Relaxed structures from a DFT study of Cd on B's site at the As core of the 30° Shockley partial in BAs (F-43m)

They can include metastable forms and reference structures, such as a clean host or a free molecule. Learned potentials proposed many of the starting structures, and made any amorphous part.

The defect in the dipole's cell (As288B287Cd, net moment 1 μB), relaxed in r2SCAN:
576
Lattice="18.0959 -16.6167 0.8433 17.1672 16.6167 -0.6945 0 0 13.5337" pbc="T T T"
As 10.589 8.004 -0.268
B 24.259 8.637 -0.211
B 12.551 8.671 -0.167
Cd 8.46 2.976 -0.098
B 14.589 3.103 -0.051
As 14.53 5.177 -0.111
As 20.401 5.179 -0.092
B 16.485 5.865 -0.09
B 22.339 5.876 -0.137
As 16.466 7.938 -0.104
As 22.319 7.937 -0.147
B 18.42 8.623 -0.1
As 12.56 10.743 -0.148
As 18.423 10.692 -0.077
B 14.531 11.412 -0.086
B 20.373 11.375 -0.096
As 18.517 2.414 -0.016
B 20.449 3.111 -0.044
As 20.393 13.443 -0.04
As 14.575 13.482 -0.018
B 16.546 14.171 0.006
As 16.669 -0.353 0.093
B 12.806 0.326 0.088
B 18.598 0.342 0.07
B 22.656 -2.402 0.224
As 10.911 -0.399 0.165
B 10.945 -2.48 0.26
As 24.707 -5.84 0.376
B 9.052 -5.3 0.402
As 9.052 -3.278 0.397
As 26.688 -3.011 0.42
As 7.091 -5.937 0.498
B 26.683 -5.123 0.47
B 5.165 -2.499 0.618
B 28.708 -2.37 0.773
As 5.202 -0.412 0.754
B 3.326 0.345 0.831
As 34.769 -0.353 0.97
B 32.853 0.355 1.017
As 3.489 2.434 1.027
B 5.472 3.094 1.064
As 5.592 5.188 1.134
As 28.852 -0.292 1.155
B 29.112 3.186 1.295
As 29.138 5.235 1.323
B 7.571 5.92 1.322
B 25.253 5.913 1.444
B 9.569 8.676 1.391
As 27.18 2.524 1.486
As 11.569 5.17 1.5
As 23.323 5.195 1.541
As 13.522 7.951 1.541
As 25.24 7.96 1.451
As 21.438 2.423 1.647
B 11.705 3.079 1.642
B 23.362 3.129 1.583
As 17.474 5.175 1.612
B 13.533 5.868 1.561
B 19.42 5.865 1.6
As 19.398 7.932 1.588
B 15.486 8.632 1.585
B 21.344 8.619 1.558
As 15.496 10.709 1.608
As 21.342 10.681 1.576
B 17.458 11.393 1.626
As 8.104 -0.558 1.75
B 21.535 0.352 1.73
As 15.589 2.412 1.671
B 17.529 3.104 1.663
As 17.495 13.467 1.688
B 19.451 14.158 1.679
B 17.739 -13.473 1.843
As 13.757 -0.366 1.814
As 19.604 -0.348 1.763
As 25.398 -0.291 1.752
B 15.686 0.339 1.777
As 9.859 2.233 1.754
As 15.784 -14.172 1.853
As 17.794 -11.401 1.904
B 19.756 -10.712 1.919
As 19.778 -8.636 1.946
B 15.866 -7.945 1.945
As 15.853 -5.878 1.936
B 17.799 -5.184 1.923
As 17.756 -3.114 1.876
B 13.844 -2.437 1.893
B 19.699 -2.419 1.871
B 9.966 0.222 1.899
B 13.913 -10.699 1.957
As 13.921 -8.638 1.977
B 21.742 -7.946 1.988
As 21.737 -5.867 1.972
B 11.95 -5.217 1.994
B 23.698 -5.163 2.036
As 11.919 -3.152 1.959
As 23.666 -3.085 1.965
B 25.62 -2.353 2.022
B 10.024 -7.98 2.078
As 10.017 -5.931 2.086
B 8.071 -2.568 2.082
As 25.68 -8.616 2.157
As 27.68 -5.842 2.208
B 6.121 -5.261 2.217
B 27.166 0.573 2.173
As 6.133 -3.212 2.255
B 29.667 -5.184 2.376
B 6.345 0.31 2.403
As 29.706 -3.106 2.451
B 31.709 -2.436 2.525
As 2.371 -0.365 2.503
B 0.455 0.35 2.552
As 31.901 -0.352 2.695
As 6.561 2.379 2.743
B 30.024 0.352 2.776
As 30.076 2.455 2.927
As 8.592 5.133 3.044
B 28.168 5.923 3.036
B 26.207 3.288 3.138
As 26.208 5.291 3.132
As 10.556 7.957 3.116
B 8.622 3.005 3.164
B 10.562 5.857 3.154
B 22.345 5.873 3.245
As 22.323 7.935 3.236
B 12.531 8.641 3.217
B 24.268 8.623 3.173
As 12.544 10.727 3.239
As 24.327 2.46 3.278
B 20.457 3.109 3.338
As 14.535 5.177 3.276
As 20.406 5.178 3.291
B 16.489 5.868 3.295
As 16.469 7.94 3.28
B 18.424 8.626 3.284
As 18.429 10.698 3.305
B 14.52 11.402 3.302
B 20.383 11.384 3.286
As 20.416 13.456 3.338
B 18.62 0.343 3.45
B 24.362 0.371 3.392
As 12.692 2.401 3.352
As 18.524 2.414 3.367
B 14.621 3.102 3.361
As 14.562 13.477 3.373
B 16.535 14.167 3.396
As 18.676 -14.175 3.532
As 16.689 -0.353 3.473
As 22.478 -0.333 3.46
B 12.765 0.321 3.504
B 14.842 -13.464 3.573
B 20.637 -13.477 3.559
As 14.878 -11.396 3.628
As 20.726 -11.404 3.612
B 16.828 -10.706 3.607
As 16.842 -8.636 3.632
B 18.796 -7.946 3.634
As 18.785 -5.874 3.624
B 14.872 -5.192 3.629
B 20.739 -5.182 3.644
As 14.833 -3.125 3.586
As 20.696 -3.111 3.589
B 16.767 -2.424 3.557
B 22.641 -2.402 3.611
As 10.847 -0.455 3.609
B 22.71 -10.725 3.665
As 11.005 -8.65 3.745
As 22.732 -8.635 3.695
B 12.946 -7.954 3.681
As 12.935 -5.894 3.674
B 10.947 -2.497 3.676
B 24.697 -7.918 3.807
As 24.707 -5.833 3.767
B 9.029 -5.242 3.794
As 9.019 -3.175 3.795
As 26.702 -3.024 3.799
As 7.091 -5.938 3.885
B 26.688 -5.128 3.853
B 5.205 -2.481 3.988
B 27.227 0.568 3.998
B 28.735 -2.387 4.136
As 5.341 -0.392 4.096
B 3.41 0.34 4.178
As 34.741 -0.356 4.38
As 28.984 -0.316 4.416
B 32.82 0.353 4.432
As 3.551 2.428 4.373
B 5.559 3.102 4.434
As 5.602 5.186 4.521
B 29.129 3.195 4.644
As 27.211 2.516 4.717
As 29.144 5.239 4.696
B 7.588 5.852 4.688
B 9.566 8.666 4.773
As 9.629 2.352 4.94
As 11.565 5.165 4.884
As 23.321 5.196 4.933
B 13.532 5.863 4.946
B 25.252 5.914 4.856
As 13.518 7.943 4.924
As 25.241 7.959 4.854
B 21.344 8.618 4.94
As 25.525 -0.276 5.012
As 21.436 2.424 5.039
B 11.611 3.08 4.968
B 23.358 3.131 4.974
As 17.478 5.176 4.995
B 19.423 5.866 4.983
As 19.398 7.932 4.97
B 15.485 8.628 4.966
As 15.496 10.704 4.99
As 21.339 10.679 4.961
B 17.46 11.391 5.007
B 21.516 0.352 5.139
As 15.61 2.412 5.061
B 17.543 3.105 5.053
As 17.501 13.465 5.065
B 19.46 14.16 5.054
As 15.772 -14.172 5.248
B 17.727 -13.472 5.236
As 13.783 -0.368 5.184
As 19.594 -0.348 5.166
B 15.704 0.338 5.152
As 17.791 -11.4 5.29
B 13.916 -10.696 5.336
B 19.755 -10.708 5.304
As 19.777 -8.633 5.331
B 15.867 -7.944 5.329
As 15.853 -5.878 5.32
B 17.798 -5.184 5.307
As 11.931 -3.17 5.346
As 17.755 -3.115 5.261
As 23.679 -3.071 5.345
B 13.851 -2.441 5.275
B 19.697 -2.419 5.258
B 9.807 0.288 5.268
As 13.922 -8.636 5.36
B 21.743 -7.945 5.372
As 21.741 -5.863 5.355
B 11.956 -5.228 5.38
B 23.703 -5.151 5.42
B 25.645 -2.339 5.385
As 25.695 -8.657 5.516
B 10.025 -7.984 5.452
As 10.02 -5.937 5.452
As 27.674 -5.848 5.593
B 6.114 -5.263 5.602
B 8.045 -2.567 5.551
As 6.116 -3.213 5.65
B 29.657 -5.185 5.765
As 29.691 -3.1 5.845
B 6.232 0.333 5.848
B 31.687 -2.432 5.917
As 8.036 -0.563 5.918
As 2.409 -0.362 5.858
B 0.491 0.349 5.911
As 31.799 -0.341 6.108
B 29.851 0.385 6.198
As 6.527 2.397 6.151
As 30.022 2.467 6.317
As 8.574 5.142 6.44
B 28.174 5.909 6.418
B 8.569 3.034 6.504
B 26.269 3.118 6.511
As 26.243 5.2 6.509
B 10.555 5.854 6.537
As 10.554 7.953 6.499
B 22.34 5.876 6.63
As 22.32 7.936 6.62
B 12.529 8.637 6.599
B 24.26 8.635 6.555
As 12.545 10.721 6.618
B 24.513 0.384 6.74
As 12.643 2.402 6.698
As 24.35 2.443 6.654
B 14.593 3.105 6.72
B 20.456 3.111 6.724
As 14.534 5.178 6.657
As 20.404 5.179 6.675
B 16.489 5.866 6.678
As 16.467 7.938 6.663
B 18.422 8.624 6.667
As 18.425 10.695 6.689
B 14.522 11.399 6.681
B 20.377 11.38 6.67
As 14.568 13.474 6.748
As 20.399 13.451 6.724
As 22.559 -0.331 6.82
B 18.603 0.342 6.839
As 18.528 2.414 6.752
B 16.541 14.166 6.771
As 18.702 -14.176 6.898
B 20.679 -13.48 6.917
B 16.765 -2.426 6.942
As 10.912 -0.395 6.934
As 16.676 -0.355 6.862
B 12.806 0.33 6.857
B 14.811 -13.47 6.959
As 14.868 -11.399 7.012
As 20.735 -11.405 6.989
B 16.821 -10.707 6.99
B 22.713 -10.727 7.05
As 16.84 -8.635 7.015
B 18.794 -7.943 7.017
As 18.787 -5.871 7.006
B 14.87 -5.195 7.014
B 20.742 -5.178 7.026
As 14.831 -3.126 6.971
As 20.703 -3.104 6.97
B 10.946 -2.482 7.033
B 22.654 -2.397 6.99
As 11 -8.652 7.13
As 22.733 -8.64 7.076
B 12.945 -7.962 7.067
As 12.933 -5.903 7.061
As 24.709 -5.846 7.142
B 24.706 -7.947 7.174
B 9.054 -5.305 7.171
B 26.682 -5.125 7.236
As 9.055 -3.285 7.169
As 26.687 -3.013 7.187
As 7.092 -5.941 7.265
B 5.174 -2.478 7.373
B 28.706 -2.372 7.54
As 5.221 -0.375 7.504
B 3.335 0.349 7.589
As 34.764 -0.356 7.732
B 32.849 0.354 7.78
As 3.531 2.434 7.763
B 5.544 3.109 7.836
As 28.851 -0.293 7.922
As 5.593 5.191 7.916
B 29.11 3.186 8.062
As 29.138 5.234 8.09
B 7.58 5.861 8.082
B 25.253 5.912 8.211
As 25.241 7.959 8.218
B 9.566 8.666 8.155
As 9.647 2.366 8.254
As 27.179 2.524 8.254
B 11.616 3.092 8.342
As 11.568 5.173 8.264
As 23.324 5.195 8.308
B 13.534 5.867 8.327
As 13.519 7.946 8.307
B 15.484 8.63 8.35
B 21.345 8.619 8.323
As 21.341 10.68 8.341
As 15.6 2.412 8.428
As 21.442 2.424 8.416
B 17.537 3.105 8.427
B 23.364 3.129 8.352
As 17.477 5.176 8.378
B 19.422 5.866 8.367
As 19.399 7.932 8.354
As 15.493 10.706 8.374
B 17.456 11.391 8.391
B 19.448 14.157 8.44
As 8.09 -0.567 8.519
As 19.607 -0.348 8.531
As 25.398 -0.29 8.519
B 15.688 0.34 8.543
B 21.536 0.353 8.498
As 17.492 13.465 8.451
As 15.777 -14.172 8.613
B 17.727 -13.472 8.597
As 17.758 -3.115 8.644
B 19.701 -2.419 8.639
As 13.758 -0.364 8.579
B 9.904 0.306 8.586
As 17.791 -11.4 8.667
B 13.913 -10.7 8.725
B 19.754 -10.708 8.681
As 13.922 -8.64 8.745
As 19.776 -8.633 8.71
B 15.866 -7.946 8.713
As 15.854 -5.879 8.703
As 21.737 -5.866 8.736
B 17.8 -5.185 8.69
As 11.923 -3.158 8.72
As 23.665 -3.082 8.727
B 13.845 -2.438 8.659
B 10.025 -7.982 8.846
B 21.74 -7.945 8.751
B 11.952 -5.222 8.759
B 23.696 -5.158 8.794
B 25.619 -2.352 8.787
As 25.691 -8.651 8.9
As 10.018 -5.933 8.855
B 8.069 -2.574 8.851
B 27.166 0.573 8.941
As 27.677 -5.849 8.972
B 6.119 -5.261 8.978
As 6.128 -3.212 9.013
B 29.664 -5.19 9.142
As 29.705 -3.11 9.216
B 6.333 0.307 9.178
B 31.708 -2.439 9.291
As 2.365 -0.366 9.258
B 0.45 0.349 9.308
As 31.9 -0.353 9.46
B 30.024 0.351 9.542
As 6.535 2.379 9.525
As 30.077 2.455 9.694
B 8.578 3.03 9.838
As 8.577 5.151 9.822
B 28.168 5.922 9.804
B 26.208 3.288 9.907
As 26.208 5.291 9.9
B 10.556 5.859 9.918
As 10.555 7.96 9.882
B 24.267 8.626 9.939
As 24.328 2.46 10.047
As 14.534 5.178 10.038
B 22.346 5.874 10.013
As 16.468 7.939 10.045
As 22.323 7.936 10.003
B 12.53 8.642 9.984
B 18.422 8.624 10.049
As 12.544 10.728 10.005
As 12.668 2.406 10.066
As 18.524 2.414 10.133
B 14.607 3.103 10.09
B 20.457 3.109 10.105
As 20.406 5.178 10.058
B 16.488 5.867 10.06
As 18.426 10.694 10.071
B 14.52 11.402 10.068
B 20.377 11.378 10.051
As 20.405 13.445 10.102
As 14.563 13.478 10.139
As 16.688 -0.352 10.239
As 22.479 -0.333 10.227
B 18.62 0.343 10.216
B 24.362 0.371 10.159
B 16.536 14.168 10.162
As 18.668 -14.175 10.271
B 14.842 -13.464 10.338
B 20.622 -13.473 10.281
B 16.768 -2.424 10.323
As 10.823 -0.42 10.322
B 12.75 0.331 10.257
As 14.878 -11.397 10.394
As 20.72 -11.4 10.371
B 16.827 -10.706 10.372
B 22.702 -10.716 10.436
As 16.842 -8.636 10.398
B 12.947 -7.954 10.448
B 18.796 -7.945 10.401
As 12.935 -5.894 10.441
As 18.786 -5.874 10.391
B 14.873 -5.192 10.395
B 20.739 -5.182 10.41
As 14.833 -3.124 10.352
As 20.696 -3.11 10.356
B 10.938 -2.483 10.409
B 22.642 -2.402 10.377
As 11.005 -8.651 10.513
As 22.728 -8.629 10.457
B 24.695 -7.914 10.542
As 24.706 -5.83 10.515
As 7.089 -5.935 10.65
B 9.028 -5.239 10.56
B 26.687 -5.126 10.613
As 9.016 -3.171 10.561
As 26.702 -3.023 10.562
B 5.188 -2.504 10.743
As 5.301 -0.433 10.843
B 27.228 0.568 10.765
B 28.735 -2.386 10.901
B 3.386 0.337 10.931
As 34.742 -0.355 11.143
As 3.483 2.434 11.092
B 5.441 3.106 11.15
As 28.985 -0.315 11.182
B 32.821 0.353 11.196
As 5.588 5.194 11.289
B 29.132 3.194 11.412
B 7.568 5.936 11.433
As 9.757 2.291 11.459
As 27.213 2.516 11.485
As 29.145 5.239 11.463
B 9.568 8.683 11.536
As 11.563 5.179 11.647
B 25.251 5.915 11.623
As 25.24 7.962 11.621
B 11.642 3.087 11.702
B 23.357 3.131 11.742
As 23.321 5.197 11.701
B 13.532 5.867 11.709
B 19.42 5.865 11.749
As 19.397 7.931 11.737
As 13.522 7.95 11.69
B 15.487 8.63 11.732
B 21.343 8.618 11.707
As 21.337 10.679 11.727
As 25.525 -0.276 11.779
As 15.592 2.412 11.813
As 21.434 2.424 11.807
B 17.531 3.105 11.812
As 17.475 5.175 11.761
As 15.498 10.706 11.756
B 17.46 11.391 11.773
As 17.501 13.465 11.832
B 19.46 14.157 11.821
As 13.772 -0.364 11.943
As 19.593 -0.348 11.933
B 15.695 0.34 11.912
B 21.516 0.352 11.906
As 15.776 -14.172 12.01
B 17.733 -13.473 11.994
As 17.754 -3.114 12.028
B 13.847 -2.436 12.036
B 19.696 -2.419 12.025
B 9.811 0.282 12.004
As 17.791 -11.4 12.055
B 13.917 -10.696 12.104
B 19.753 -10.709 12.069
As 13.923 -8.636 12.127
As 19.778 -8.633 12.096
B 15.867 -7.944 12.096
B 21.742 -7.942 12.137
As 15.853 -5.877 12.087
As 21.741 -5.862 12.121
B 11.952 -5.219 12.139
B 17.798 -5.185 12.075
As 11.924 -3.154 12.097
As 23.68 -3.073 12.109
B 10.024 -7.982 12.219
As 10.019 -5.934 12.218
B 23.705 -5.156 12.179
B 25.646 -2.34 12.151
As 25.678 -8.606 12.254
B 8.041 -2.549 12.318
As 27.677 -5.837 12.356
B 6.113 -5.26 12.368
As 6.112 -3.211 12.415
B 29.661 -5.177 12.531
As 29.694 -3.094 12.611
As 2.404 -0.363 12.625
B 6.132 0.255 12.596
B 31.691 -2.429 12.684
As 8.012 -0.533 12.68
B 0.488 0.35 12.679
As 6.203 2.283 12.823
As 31.803 -0.338 12.876
B 29.854 0.386 12.965
As 30.028 2.467 13.084
As 8.587 5.414 13.167
B 28.174 5.91 13.185
B 26.269 3.118 13.278
As 26.243 5.201 13.276
B 10.581 5.932 13.297
As 24.35 2.443 13.421
B 24.513 0.383 13.507
As 12.644 2.398 13.468
As 22.56 -0.333 13.587
As 18.696 -14.176 13.666
B 14.82 -13.47 13.727
B 20.665 -13.482 13.683
As 14.826 -3.123 13.736
As 20.703 -3.105 13.737
B 16.761 -2.424 13.708
As 14.87 -11.399 13.779
As 20.729 -11.406 13.756
B 16.823 -10.709 13.758
B 22.704 -10.721 13.815
As 16.842 -8.637 13.782
As 22.731 -8.635 13.842
B 12.943 -7.956 13.832
B 18.796 -7.945 13.785
As 12.929 -5.894 13.825
As 18.787 -5.872 13.774
B 14.868 -5.192 13.779
B 20.743 -5.179 13.794
As 10.999 -8.651 13.896
B 24.701 -7.935 13.941
